{"compound": "hexagonal TaMo3N4", "space_group": "P-6m2", "method": "DFT (PBEsol)", "volume [Å^3/atom]": 10.0}